Relaxed structures from a DFT study of S on O's site in MgZnO2 (Pmc21)

They can include metastable forms and reference structures, such as a clean host or a free molecule. Learned potentials proposed many of the starting structures, and made any amorphous part.

A periodic cell (Mg40O79SZn40, charge +2), relaxed in r2SCAN with forces of up to 0.20 eV/Å left:
160
Lattice="13.0582 0 0 6.5291 5.614 -10.3053 6.5291 11.228 5.1527" pbc="T T T"
Mg 13.057 10.273 -7.893
Mg 9.822 4.636 -7.78
Mg 16.294 4.634 -7.781
Mg 13.058 4.64 -7.732
Zn 8.351 7.496 -7.69
Zn 11.473 7.465 -7.704
Zn 14.649 7.462 -7.703
Zn 17.767 7.497 -7.688
Mg 19.585 10.246 -7.694
Mg 9.783 10.28 -7.689
Mg 16.329 10.282 -7.688
O 13.059 12.131 -7.263
O 11.451 9.375 -7.213
O 14.662 9.372 -7.213
O 16.33 12.161 -7.161
O 22.844 12.159 -7.163
O 9.876 6.485 -7.085
O 13.059 6.499 -7.099
O 16.243 6.482 -7.085
O 17.945 9.335 -7.107
O 21.225 9.334 -7.108
O 19.587 12.116 -7.1
S 6.529 6.23 -6.751
O 6.524 5.158 -5.363
Zn 4.769 3.741 -5.307
Zn 8.281 3.746 -5.304
Mg 13.06 12.156 -5.271
Zn 14.744 14.947 -5.253
Zn 24.44 14.949 -5.255
Zn 11.439 3.753 -5.159
Zn 14.67 3.751 -5.158
Zn 11.449 9.365 -5.196
Zn 14.666 9.357 -5.196
Mg 16.332 12.189 -5.191
Mg 22.843 12.191 -5.193
Zn 17.976 14.963 -5.169
Zn 21.201 14.968 -5.168
Mg 9.808 6.582 -5.115
Mg 13.058 6.557 -5.133
Mg 16.308 6.579 -5.115
Zn 8.168 9.365 -5.118
Zn 17.944 9.364 -5.118
Mg 19.588 12.174 -5.13
O 13.062 15.855 -4.684
O 11.442 7.493 -4.564
O 14.675 7.489 -4.56
O 9.817 10.323 -4.587
O 13.059 10.319 -4.584
O 16.295 10.321 -4.585
O 11.444 13.073 -4.648
O 14.675 13.073 -4.645
O 17.951 13.086 -4.57
O 21.225 13.088 -4.571
O 16.327 15.913 -4.589
O 22.853 15.912 -4.59
O 9.776 4.705 -4.537
O 13.056 4.691 -4.521
O 16.336 4.702 -4.537
O 19.585 10.293 -4.525
O 19.587 15.925 -4.546
O 8.265 7.541 -4.392
O 17.849 7.539 -4.393
Mg 6.529 6.754 -4.193
Mg 13.057 15.405 -2.82
Zn 11.384 12.967 -2.674
Zn 14.733 12.971 -2.67
Zn 4.902 1.863 -2.609
Zn 8.162 1.867 -2.606
Zn 11.432 1.86 -2.59
Zn 14.689 1.856 -2.588
Mg 9.814 4.634 -2.566
Mg 13.057 4.636 -2.551
Mg 16.295 4.632 -2.567
Zn 11.47 7.485 -2.576
Zn 14.65 7.485 -2.572
Mg 9.805 10.275 -2.608
Mg 13.058 10.259 -2.611
Mg 16.308 10.277 -2.605
Zn 17.964 13.096 -2.58
Zn 21.218 13.095 -2.581
Mg 19.585 10.289 -2.548
Zn 8.373 7.567 -2.403
Zn 17.737 7.567 -2.405
O 6.527 6.55 -2.137
O 11.357 14.857 -2.093
O 14.758 14.861 -2.092
O 4.85 3.725 -1.967
O 8.201 3.728 -1.957
O 11.431 3.724 -1.954
O 14.681 3.721 -1.954
O 13.059 6.504 -1.953
O 11.425 9.364 -2.006
O 14.689 9.364 -2.001
O 9.776 12.122 -1.979
O 13.058 12.14 -2.019
O 16.342 12.125 -1.98
O 19.59 12.159 -1.975
O 17.958 14.972 -1.984
O 21.216 14.971 -1.984
O 9.874 6.481 -1.911
O 16.242 6.477 -1.908
O 8.172 9.42 -1.945
O 17.941 9.419 -1.946
Mg 6.534 4.615 -1.793
Mg 3.261 0.935 -0.017
Mg 6.53 0.939 -0.015
Mg 9.8 0.935 -0.018
Mg 13.059 0.919 0.004
Zn 4.754 3.672 0.046
Zn 11.456 3.715 0.025
Zn 14.655 3.714 0.025
Mg 13.057 6.558 0.017
Mg 6.529 6.71 -0.041
Zn 8.195 9.434 0.034
Zn 11.442 9.37 -0.015
Zn 14.672 9.369 -0.007
Zn 17.923 9.433 0.034
Mg 9.809 12.208 -0.013
Mg 13.059 12.212 -0.047
Mg 16.309 12.21 -0.013
Mg 19.588 12.209 -0.008
Zn 8.304 3.674 0.053
Mg 9.847 6.557 0.054
Mg 16.269 6.555 0.057
O 6.528 4.725 0.316
O 8.192 7.502 0.516
O 17.924 7.501 0.517
O 4.895 1.829 0.604
O 8.167 1.828 0.606
O 13.056 4.682 0.641
O 11.453 7.498 0.602
O 14.662 7.496 0.603
O 19.587 10.337 0.596
O 9.836 10.35 0.602
O 13.057 10.355 0.581
O 16.281 10.351 0.602
O 17.946 13.103 0.582
O 21.231 13.101 0.583
O 11.453 13.17 0.554
O 14.665 13.172 0.555
O 1.623 1.82 0.664
O 11.437 1.821 0.665
O 3.22 4.681 0.65
O 9.837 4.684 0.652
Zn 4.878 7.488 2.523
Zn 8.181 7.489 2.52
Mg 13.058 10.289 2.549
Zn 11.46 7.494 2.585
Zn 14.658 7.494 2.587
Mg 6.531 10.283 2.567
Mg 9.823 10.283 2.561
Mg 16.295 10.284 2.561
O 8.177 9.367 3.084
O 17.941 9.368 3.083
O 11.443 9.375 3.157
O 14.674 9.376 3.157
O 19.588 12.146 3.192
O 9.802 12.154 3.171
O 13.061 12.163 3.166
O 16.319 12.155 3.17

A periodic cell (Mg40O79SZn40, charge +1, atomic moments summing to 0.9 μB), relaxed in r2SCAN:
160
Lattice="13.0582 0 0 6.5291 5.614 -10.3053 6.5291 11.228 5.1527" pbc="T T T"
Mg 6.537 4.326 -7.871
Zn 8.369 7.637 -7.825
Zn 17.757 7.64 -7.819
Mg 13.055 10.294 -7.754
Mg 9.787 4.649 -7.728
Mg 13.059 4.655 -7.724
Mg 16.333 4.654 -7.729
Zn 11.463 7.506 -7.73
Zn 14.656 7.506 -7.728
Mg 9.822 10.336 -7.717
Mg 16.289 10.337 -7.716
Mg 19.583 10.298 -7.723
O 13.059 6.537 -7.12
O 9.827 6.551 -7.125
O 16.293 6.553 -7.124
O 11.431 9.379 -7.146
O 14.679 9.38 -7.146
O 17.916 9.441 -7.127
O 21.251 9.434 -7.128
O 13.055 12.156 -7.141
O 16.308 12.19 -7.123
O 19.585 12.159 -7.112
O 22.862 12.19 -7.124
S 6.533 6.566 -7.035
Zn 11.417 3.751 -5.151
Zn 14.7 3.753 -5.154
Mg 13.057 12.184 -5.165
Mg 22.847 12.198 -5.151
Zn 14.724 14.953 -5.201
Zn 24.449 14.954 -5.202
Zn 4.918 3.747 -5.145
Zn 8.141 3.744 -5.146
Mg 9.79 6.58 -5.135
Mg 13.057 6.57 -5.143
Mg 16.325 6.581 -5.134
Zn 8.158 9.364 -5.132
Zn 11.423 9.365 -5.145
Zn 14.683 9.365 -5.144
Zn 17.946 9.363 -5.133
Mg 16.325 12.197 -5.149
Mg 19.586 12.193 -5.141
Zn 17.958 14.975 -5.141
Zn 21.214 14.976 -5.142
O 9.778 4.708 -4.558
O 13.059 4.701 -4.564
O 16.338 4.708 -4.559
Mg 6.526 6.565 -4.6
O 11.428 7.481 -4.571
O 14.685 7.481 -4.571
O 9.794 10.322 -4.552
O 13.053 10.313 -4.553
O 11.429 13.089 -4.566
O 14.685 13.088 -4.565
O 17.954 13.096 -4.554
O 21.218 13.097 -4.555
O 13.058 15.881 -4.634
O 8.215 7.517 -4.464
O 17.898 7.517 -4.463
O 16.313 10.322 -4.55
O 19.583 10.312 -4.546
O 16.316 15.931 -4.547
O 19.586 15.933 -4.54
O 22.857 15.931 -4.548
O 6.53 4.624 -4.418
Zn 4.899 1.861 -2.588
Zn 8.171 1.86 -2.587
Zn 11.436 1.874 -2.571
Zn 14.69 1.874 -2.573
Mg 9.792 4.656 -2.585
Mg 13.058 4.665 -2.597
Mg 16.324 4.656 -2.586
Zn 11.433 7.487 -2.579
Zn 14.676 7.487 -2.579
Mg 9.792 10.274 -2.574
Mg 13.058 10.262 -2.579
Mg 16.324 10.271 -2.572
Mg 19.586 10.29 -2.567
Zn 11.4 13.034 -2.577
Zn 14.725 13.027 -2.575
Zn 17.964 13.106 -2.563
Zn 21.219 13.109 -2.564
Mg 6.529 4.572 -2.465
Zn 8.236 7.526 -2.476
Zn 17.877 7.526 -2.478
O 6.528 6.525 -2.079
O 4.863 3.727 -1.951
O 8.195 3.727 -1.95
O 11.429 3.764 -2.007
O 14.686 3.764 -2.007
O 13.055 6.531 -1.975
O 8.156 9.397 -1.959
O 11.422 9.364 -1.993
O 14.692 9.363 -1.991
O 17.96 9.395 -1.956
O 9.774 12.133 -1.964
O 13.059 12.133 -1.977
O 16.351 12.129 -1.962
O 19.592 12.158 -1.964
O 11.4 14.916 -1.985
O 14.725 14.908 -1.984
O 17.953 14.993 -1.987
O 21.226 14.996 -1.989
O 9.822 6.516 -1.949
O 16.29 6.516 -1.95
Mg 6.529 6.575 -0.06
Mg 3.287 0.942 -0.036
Mg 9.775 0.944 -0.032
Mg 6.531 0.954 -0.005
Mg 13.059 0.956 0.037
Zn 4.869 3.741 0.025
Zn 8.183 3.741 0.026
Zn 11.424 3.785 -0.035
Zn 14.684 3.785 -0.036
Mg 9.806 6.576 0.018
Mg 13.058 6.582 -0.001
Mg 16.309 6.576 0.016
Zn 8.158 9.389 0.034
Zn 11.434 9.36 0.001
Zn 14.69 9.36 0.002
Zn 17.962 9.389 0.035
Mg 9.794 12.189 0.007
Mg 13.061 12.179 -0.001
Mg 16.328 12.188 0.008
Mg 19.59 12.202 0.009
O 1.672 1.892 0.545
O 11.391 1.893 0.547
O 8.151 7.476 0.549
O 17.964 7.475 0.548
O 4.899 1.858 0.602
O 8.161 1.857 0.603
O 3.253 4.706 0.624
O 6.525 4.705 0.567
O 9.798 4.707 0.625
O 13.055 4.704 0.607
O 11.431 7.482 0.601
O 14.685 7.481 0.601
O 9.806 10.314 0.597
O 13.061 10.31 0.605
O 16.314 10.314 0.6
O 19.589 10.336 0.627
O 11.431 13.087 0.584
O 14.691 13.084 0.586
O 17.955 13.102 0.593
O 21.225 13.103 0.592
Zn 4.906 7.501 2.544
Zn 8.146 7.499 2.547
Zn 11.431 7.505 2.59
Zn 14.68 7.504 2.589
Mg 6.531 10.299 2.6
Mg 9.806 10.272 2.56
Mg 13.059 10.28 2.577
Mg 16.312 10.273 2.562
O 8.169 9.373 3.13
O 17.949 9.374 3.13
O 11.43 9.382 3.178
O 14.687 9.381 3.177
O 9.796 12.14 3.16
O 16.329 12.14 3.163
O 13.062 12.154 3.181
O 19.591 12.166 3.213

A periodic cell (Mg40O79SZn40, charge +3, atomic moments summing to 0.8 μB), relaxed in r2SCAN:
160
Lattice="13.0582 0 0 6.5291 5.614 -10.3053 6.5291 11.228 5.1527" pbc="T T T"
Mg 13.058 10.273 -7.889
Mg 9.814 4.64 -7.793
Mg 16.303 4.638 -7.793
Mg 13.059 4.641 -7.731
Zn 11.471 7.47 -7.701
Zn 14.654 7.468 -7.698
Zn 8.408 7.596 -7.75
Zn 17.713 7.596 -7.747
Mg 9.794 10.311 -7.689
Mg 16.318 10.313 -7.686
Mg 19.585 10.282 -7.7
O 13.059 12.129 -7.259
O 11.445 9.371 -7.209
O 14.668 9.369 -7.208
O 16.326 12.181 -7.155
O 22.848 12.178 -7.157
O 9.825 6.499 -7.086
O 13.061 6.508 -7.099
O 16.296 6.496 -7.085
O 17.947 9.37 -7.098
O 21.223 9.368 -7.101
O 19.588 12.139 -7.098
S 6.53 6.193 -6.752
O 6.526 5.244 -5.408
Zn 4.699 3.677 -5.317
Zn 8.361 3.673 -5.314
Mg 13.059 12.169 -5.27
Zn 14.746 14.953 -5.267
Zn 24.433 14.952 -5.27
Zn 11.448 3.755 -5.159
Zn 14.663 3.753 -5.158
Zn 11.445 9.377 -5.189
Zn 14.665 9.373 -5.187
Mg 16.33 12.214 -5.187
Mg 22.843 12.214 -5.189
Zn 17.981 14.978 -5.174
Zn 21.2 14.979 -5.173
Mg 9.798 6.597 -5.102
Mg 13.057 6.569 -5.125
Mg 16.316 6.592 -5.101
Zn 8.173 9.402 -5.101
Zn 17.939 9.399 -5.096
Mg 19.588 12.199 -5.128
O 13.059 15.868 -4.706
O 11.437 7.499 -4.571
O 14.68 7.496 -4.57
O 9.823 10.345 -4.584
O 13.056 10.33 -4.587
O 16.289 10.343 -4.583
O 11.448 13.089 -4.636
O 14.668 13.09 -4.634
O 17.949 13.106 -4.563
O 21.226 13.106 -4.563
O 16.321 15.921 -4.592
O 22.858 15.919 -4.591
O 9.771 4.714 -4.542
O 13.056 4.702 -4.528
O 16.343 4.71 -4.541
O 19.585 10.316 -4.523
O 19.59 15.932 -4.538
O 8.254 7.56 -4.406
O 17.859 7.557 -4.405
Mg 6.528 6.788 -4.154
Mg 13.059 15.352 -2.866
Zn 11.378 12.961 -2.671
Zn 14.736 12.964 -2.668
Zn 4.904 1.863 -2.599
Zn 8.164 1.861 -2.6
Zn 11.435 1.86 -2.599
Zn 14.688 1.86 -2.6
Mg 9.815 4.637 -2.568
Mg 13.056 4.641 -2.559
Mg 16.301 4.635 -2.567
Zn 11.471 7.492 -2.576
Zn 14.65 7.492 -2.575
Mg 9.805 10.285 -2.603
Mg 13.056 10.266 -2.613
Mg 16.308 10.288 -2.603
Zn 17.964 13.111 -2.579
Zn 21.213 13.111 -2.579
Mg 19.586 10.308 -2.545
Zn 8.379 7.582 -2.397
Zn 17.732 7.582 -2.399
O 6.529 6.551 -2.134
O 11.369 14.871 -2.085
O 14.748 14.872 -2.084
O 4.853 3.728 -1.959
O 8.207 3.726 -1.962
O 11.431 3.727 -1.966
O 14.682 3.727 -1.968
O 13.059 6.509 -1.963
O 8.169 9.429 -1.953
O 11.425 9.37 -2.01
O 14.689 9.37 -2.012
O 17.943 9.429 -1.954
O 9.771 12.135 -1.975
O 16.344 12.137 -1.976
O 13.057 12.151 -2.019
O 19.588 12.176 -1.97
O 17.949 14.994 -1.982
O 21.226 14.993 -1.981
O 9.872 6.485 -1.92
O 16.243 6.483 -1.919
Mg 6.527 4.612 -1.803
Mg 3.261 0.934 -0.036
Mg 6.532 0.942 -0.012
Mg 9.802 0.932 -0.036
Mg 13.059 0.927 -0.022
Zn 11.456 3.737 0.002
Zn 14.648 3.737 0.001
Mg 9.849 6.559 0.05
Mg 13.058 6.569 0.01
Mg 6.528 6.707 -0.032
Zn 8.184 9.429 0.042
Zn 11.443 9.368 -0.018
Zn 14.674 9.371 -0.021
Zn 17.933 9.427 0.041
Mg 9.799 12.187 -0.008
Mg 13.058 12.199 -0.047
Mg 16.32 12.186 -0.009
Mg 19.587 12.213 -0.005
Zn 4.753 3.674 0.055
Zn 8.302 3.672 0.054
Mg 16.266 6.559 0.05
O 6.528 4.722 0.329
O 8.194 7.499 0.511
O 17.921 7.498 0.512
O 1.619 1.831 0.649
O 4.886 1.825 0.616
O 8.177 1.824 0.617
O 3.212 4.682 0.649
O 13.054 4.69 0.636
O 11.452 7.498 0.601
O 14.664 7.5 0.599
O 9.831 10.335 0.597
O 13.059 10.348 0.578
O 16.286 10.335 0.596
O 19.586 10.342 0.597
O 11.448 13.145 0.559
O 14.671 13.142 0.559
O 17.941 13.109 0.575
O 21.234 13.107 0.574
O 11.442 1.832 0.65
O 9.839 4.684 0.652
Zn 4.885 7.491 2.519
Zn 8.175 7.495 2.517
Mg 13.06 10.292 2.547
Zn 11.458 7.506 2.584
Zn 14.661 7.506 2.583
Mg 6.53 10.288 2.569
Mg 9.823 10.282 2.555
Mg 16.295 10.281 2.554
O 8.176 9.37 3.077
O 17.941 9.369 3.075
O 11.443 9.385 3.157
O 14.675 9.384 3.158
O 9.797 12.157 3.159
O 13.061 12.167 3.17
O 16.325 12.155 3.16
O 19.59 12.157 3.178

A periodic cell (Mg16O31SZn16, charge +2), relaxed in r2SCAN:
64
Lattice="-6.5291 5.614 5.1527 -6.5291 5.614 -5.1527 -6.5291 -5.614 5.1527" pbc="T T T"
Mg -6.746 4.028 -3.083
O -8.249 3.622 -1.991
O -9.811 6.517 -1.994
Zn -11.317 9.363 -0.089
Mg -3.256 0.949 -0.014
Mg -9.778 0.951 0.021
Mg -6.523 0.957 -0.007
Zn -11.439 3.795 0
Zn -8.142 3.773 -0.007
Mg -9.772 6.597 -0.032
Zn -4.97 3.823 0.163
O -13.08 10.247 0.26
O -11.407 1.894 0.544
O -8.146 1.865 0.536
O -4.879 1.907 0.491
O -13.07 4.736 0.623
O -9.799 4.737 0.562
O -11.437 7.522 0.638
O -6.579 4.619 0.829
Zn -4.914 1.834 2.499
Zn -14.901 1.925 2.454
Zn -8.07 1.873 2.496
Zn -11.222 1.982 2.503
Mg -9.755 4.643 2.509
Zn -11.417 7.06 2.486
Mg -6.562 -0.956 2.559
Mg -3.294 -0.98 2.595
Mg -9.812 -0.807 2.613
Mg -13.077 4.604 2.581
Zn -14.798 7.351 2.627
Mg -6.525 4.602 2.805
O -8.205 3.711 3.123
O -4.829 3.681 3.121
O -8.238 -1.809 3.171
O -4.94 -1.827 3.186
O -6.492 0.911 3.161
O -9.669 1.021 3.207
O -14.689 3.689 3.167
O -11.4 3.799 3.155
O -16.368 6.431 3.228
O -13.08 6.509 3.173
O -9.765 6.509 3.18
O -11.772 -1.051 3.254
S -12.708 0.441 3.314
Zn -8.342 3.703 5.03
Mg -6.499 -4.64 5.088
Zn -8.143 -1.83 5.14
Mg -6.538 0.975 5.118
Mg -9.763 1.004 5.17
Zn -11.44 3.743 5.159
Zn -14.693 3.757 5.179
O -8.136 -3.747 5.699
O -9.798 -0.899 5.715
O -13.064 4.704 5.74
Mg -13.028 0.931 5.766
O -14.71 1.892 5.77
O -11.349 1.912 5.844
O -8.113 1.913 5.808
O -16.332 4.7 5.815
O -9.813 4.72 5.779
Mg -9.782 -0.985 7.686
Zn -11.352 1.927 7.824
Zn -14.736 1.951 7.761
O -13.067 0.962 8.211

A periodic cell (Mg16O31SZn16, charge +2), relaxed in r2SCAN:
64
Lattice="-6.5291 5.614 5.1527 -6.5291 5.614 -5.1527 -6.5291 -5.614 5.1527" pbc="T T T"
O -6.531 5.302 -3.851
Mg -6.529 3.847 -2.544
Mg -9.792 4.676 -2.547
O -9.847 6.557 -1.969
O -8.293 3.578 -1.949
O -4.764 3.577 -1.949
Zn -11.101 9.239 -0.066
Mg -9.78 0.965 -0.013
Mg -6.529 0.966 -0.021
Mg -3.278 0.965 -0.013
Zn -8.19 3.718 0.023
Zn -4.868 3.718 0.023
Zn -11.426 3.846 -0.045
Mg -13.059 6.582 0.007
Mg -9.778 6.568 -0.014
O -11.362 1.967 0.485
O -8.153 1.845 0.589
O -4.905 1.846 0.589
O -13.058 4.731 0.62
O -9.776 4.724 0.595
O -11.434 7.5 0.622
O -6.529 4.603 0.66
Zn -14.91 1.996 2.448
Zn -11.207 1.996 2.447
Mg -6.529 -0.926 2.543
Zn -8.111 1.833 2.548
Zn -4.948 1.833 2.547
Mg -9.752 4.646 2.543
Mg -9.795 -0.937 2.606
Mg -6.529 4.606 2.624
Mg -13.058 4.66 2.58
Zn -14.805 7.315 2.601
Zn -11.311 7.315 2.6
S -13.058 0.668 2.728
O -8.143 -1.828 3.136
O -4.915 -1.828 3.136
O -13.058 6.573 3.15
O -9.741 0.944 3.184
O -6.529 0.915 3.209
O -8.148 3.725 3.215
O -4.909 3.725 3.214
O -14.722 3.786 3.163
O -11.394 3.787 3.163
O -16.407 6.462 3.191
O -9.709 6.462 3.191
Mg -6.53 -4.432 5.091
Zn -8.162 -1.767 5.108
Mg -9.809 0.955 5.139
Zn -8.485 3.625 5.088
Zn -11.464 3.756 5.15
Zn -14.653 3.756 5.15
Mg -13.059 0.89 5.544
O -8.226 -3.647 5.638
O -9.812 -0.889 5.748
O -14.695 1.877 5.739
O -11.422 1.877 5.738
O -13.058 4.718 5.726
O -8.154 1.886 5.775
O -16.288 4.729 5.792
O -9.829 4.729 5.792
Mg -9.834 -0.968 7.696
Zn -14.712 1.923 7.76
Zn -11.404 1.922 7.76
O -13.058 0.901 8.274

A periodic cell (Mg16O31SZn16, charge +4), relaxed in HSE06:
64
Lattice="-6.5291 5.614 5.1527 -6.5291 5.614 -5.1527 -6.5291 -5.614 5.1527" pbc="T T T"
Mg -6.514 4.254 -2.723
Mg -9.723 4.694 -2.513
O -8.158 3.732 -1.963
O -4.863 3.715 -1.989
O -9.759 6.535 -1.92
Mg -9.612 0.837 -0.198
Mg -6.527 1.002 0.009
Mg -3.249 0.964 0.027
Zn -8.171 3.739 0.016
Zn -4.909 3.706 -0.01
Zn -11.45 3.835 -0.039
Mg -13.044 6.592 0.006
Mg -9.812 6.556 0.046
Zn -11.379 9.322 -0.02
O -11.385 1.792 0.222
O -4.873 1.833 0.616
O -8.176 1.861 0.567
O -6.528 4.636 0.638
O -13.056 4.698 0.606
O -9.832 4.658 0.627
O -11.43 7.478 0.632
O -13.049 10.316 0.565
Zn -10.99 1.376 1.991
Zn -8.063 1.836 2.526
Zn -15.017 2.08 2.481
Mg -13.229 4.802 2.534
Zn -14.707 7.491 2.522
Mg -9.731 -1.106 2.556
Mg -6.607 -0.927 2.628
Zn -4.903 1.824 2.591
Mg -6.544 4.466 2.613
Mg -9.79 4.613 2.576
Zn -11.416 7.421 2.595
O -16.334 6.528 3.025
O -4.901 -1.815 3.052
O -9.635 0.775 3.09
O -14.784 3.84 3.147
O -8.131 -1.943 3.223
O -6.502 0.912 3.208
O -8.219 3.686 3.172
O -4.887 3.697 3.176
O -9.836 6.432 3.234
O -13.091 6.588 3.198
O -11.637 3.71 3.312
S -12.266 2.279 3.647
Mg -6.601 -4.728 5.006
Mg -9.702 0.88 5.031
O -11.571 1.892 5.043
Zn -14.728 3.703 5.134
Zn -8.162 3.707 5.127
Zn -8.161 -1.858 5.174
Zn -11.43 4.079 5.577
O -9.818 -0.929 5.701
O -8.18 1.854 5.716
O -8.11 -3.771 5.766
O -14.743 1.871 5.811
O -16.329 4.696 5.754
O -13.15 4.721 5.793
O -9.72 4.71 5.812
Mg -13.118 0.907 5.988
Mg -9.898 -0.942 7.641
Zn -14.861 1.871 7.79
O -13.05 0.876 8.075
Zn -11.398 1.914 8.211

A periodic cell (Mg16O31SZn16, charge +3, net moment 1 μB), relaxed in HSE06 with forces of up to 0.38 eV/Å left:
64
Lattice="-6.5291 5.614 5.1527 -6.5291 5.614 -5.1527 -6.5291 -5.614 5.1527" pbc="T T T"
Mg -6.529 4.086 -3.021
O -8.19 3.65 -2.111
O -4.868 3.65 -2.11
O -9.808 6.533 -1.959
O -6.53 5.262 -0.309
Zn -8.343 3.649 -0.185
Zn -4.715 3.649 -0.185
Mg -9.782 0.937 0.05
Mg -3.277 0.938 0.05
Mg -6.529 0.951 0.009
Zn -11.443 3.806 0.049
Mg -9.778 6.573 0.015
Zn -11.219 9.272 -0.034
O -13.058 10.27 0.242
O -11.436 1.876 0.622
O -8.149 1.906 0.573
O -4.91 1.906 0.573
O -13.058 4.714 0.65
O -9.743 4.701 0.597
O -11.433 7.458 0.599
Zn -14.953 2.029 2.532
Zn -11.163 2.029 2.532
Mg -9.788 -0.941 2.569
Mg -6.529 -0.944 2.605
Mg -3.27 -0.941 2.569
Zn -8.116 1.855 2.552
Zn -4.942 1.856 2.552
Mg -13.058 4.659 2.606
Mg -9.764 4.684 2.564
Zn -14.713 7.337 2.57
Zn -11.403 7.337 2.57
O -8.204 3.711 3.148
O -4.854 3.711 3.148
O -8.171 -1.806 3.24
O -4.888 -1.806 3.239
O -9.78 0.919 3.194
O -6.529 0.924 3.178
O -14.711 3.785 3.176
O -11.406 3.785 3.176
O -13.058 6.52 3.199
Mg -6.529 4.603 3.317
O -16.321 6.495 3.255
O -9.795 6.495 3.255
S -13.058 0.473 3.494
Mg -6.529 -4.574 5.112
Mg -6.529 0.945 5.14
Zn -8.369 3.658 5.119
Zn -8.145 -1.807 5.202
Mg -9.809 0.959 5.168
Zn -14.661 3.775 5.166
Zn -11.456 3.775 5.166
O -9.845 -0.913 5.749
O -8.152 -3.737 5.775
O -8.154 1.844 5.751
O -16.288 4.708 5.779
O -13.058 4.707 5.788
O -9.829 4.708 5.779
O -14.777 1.944 5.867
O -11.34 1.944 5.867
Mg -13.058 1.17 6.112
Mg -9.823 -0.93 7.717
Zn -14.866 1.983 7.856
Zn -11.251 1.983 7.856
O -13.058 0.944 8.154

A periodic cell (Mg16O31SZn16, charge +2), relaxed in HSE06 with forces of up to 0.12 eV/Å left:
64
Lattice="-6.5291 5.614 5.1527 -6.5291 5.614 -5.1527 -6.5291 -5.614 5.1527" pbc="T T T"
Mg -6.529 4.188 -2.98
O -8.201 3.646 -2.143
O -4.857 3.646 -2.143
O -9.881 6.532 -1.972
O -6.529 5.193 -0.289
Zn -8.238 3.751 -0.197
Zn -4.821 3.751 -0.196
Mg -6.529 0.97 -0.004
Mg -9.782 6.577 -0.005
Zn -11.223 9.281 -0.015
Mg -9.764 0.977 0.053
Mg -3.294 0.977 0.053
Zn -11.423 3.794 0.061
O -13.058 10.289 0.25
O -8.128 1.962 0.548
O -4.931 1.962 0.548
O -11.429 1.877 0.636
O -13.058 4.707 0.637
O -9.735 4.71 0.587
O -11.433 7.455 0.589
Zn -8.109 1.88 2.533
Zn -4.949 1.88 2.533
Mg -9.774 -0.938 2.57
Mg -6.529 -0.944 2.603
Mg -3.284 -0.938 2.571
Zn -14.876 1.916 2.603
Zn -11.24 1.916 2.603
Mg -13.058 4.628 2.597
Mg -9.775 4.662 2.556
Zn -14.705 7.345 2.564
Zn -11.411 7.345 2.564
O -8.162 -1.817 3.243
O -4.896 -1.817 3.243
O -9.706 0.919 3.18
O -6.529 0.928 3.164
O -8.198 3.728 3.161
O -4.86 3.728 3.161
O -14.711 3.75 3.167
O -11.405 3.75 3.167
O -13.058 6.493 3.188
Mg -6.529 4.62 3.325
O -16.313 6.482 3.253
O -9.803 6.482 3.253
S -13.058 0.571 3.468
Mg -6.529 -4.555 5.126
Mg -6.529 0.945 5.128
Mg -9.806 0.963 5.147
Zn -8.364 3.667 5.137
Zn -8.165 -1.82 5.214
Zn -14.663 3.774 5.153
Zn -11.454 3.774 5.153
O -9.853 -0.904 5.74
O -8.154 1.841 5.742
O -8.159 -3.737 5.789
O -16.28 4.731 5.773
O -13.058 4.718 5.78
O -9.836 4.731 5.773
O -14.783 1.949 5.872
O -11.333 1.95 5.872
Mg -13.058 1.141 6.061
Mg -9.812 -0.952 7.709
Zn -14.865 1.97 7.853
Zn -11.251 1.97 7.852
O -13.058 0.949 8.15

A periodic cell (Mg16O31SZn16), relaxed in HSE06 with forces of up to 0.32 eV/Å left:
64
Lattice="-6.5291 5.614 5.1527 -6.5291 5.614 -5.1527 -6.5291 -5.614 5.1527" pbc="T T T"
Mg -6.53 4.338 -2.735
Mg -9.774 4.671 -2.565
O -8.186 3.668 -1.995
O -4.874 3.668 -1.995
O -9.858 6.55 -1.988
Mg -9.767 0.945 -0.008
Mg -6.53 0.949 -0.031
Mg -3.292 0.945 -0.009
Zn -11.418 3.8 -0.017
Zn -8.127 3.752 -0.006
Zn -4.934 3.751 -0.007
Mg -9.774 6.591 -0.019
Zn -11.372 9.328 -0.024
Mg -13.06 0.968 0.054
O -11.381 1.905 0.509
O -13.059 10.251 0.481
O -8.145 1.859 0.571
O -4.915 1.858 0.571
O -13.059 4.7 0.615
O -9.764 4.718 0.572
O -11.424 7.46 0.588
O -6.53 4.651 0.733
Mg -6.531 -0.939 2.548
Zn -8.118 1.869 2.548
Zn -4.942 1.869 2.548
Zn -14.894 1.997 2.48
Zn -11.224 1.998 2.478
Mg -9.752 4.69 2.538
Mg -9.815 -0.942 2.588
Mg -13.059 4.636 2.585
Zn -14.719 7.41 2.568
Zn -11.399 7.41 2.567
Mg -6.531 4.631 2.702
O -8.162 -1.809 3.166
O -4.899 -1.808 3.165
S -13.058 0.903 3.192
O -9.731 0.937 3.166
O -6.53 0.914 3.183
O -8.184 3.731 3.163
O -4.876 3.732 3.163
O -14.746 3.824 3.16
O -11.372 3.824 3.16
O -16.338 6.516 3.192
O -13.059 6.516 3.157
O -9.78 6.516 3.191
Zn -8.172 -1.814 5.136
Mg -9.814 0.977 5.135
Zn -11.42 3.741 5.149
Zn -8.218 3.715 5.128
Mg -6.53 0.952 5.151
Zn -14.699 3.742 5.15
Mg -13.059 0.961 5.557
O -8.209 -3.709 5.663
O -9.826 -0.896 5.724
O -8.165 1.847 5.742
O -13.059 4.695 5.728
O -14.734 1.903 5.84
O -11.384 1.902 5.84
O -16.329 4.702 5.771
O -9.79 4.702 5.771
Mg -9.837 -0.924 7.69
Zn -14.719 1.92 7.824
Zn -11.399 1.921 7.824
O -13.058 0.935 8.326
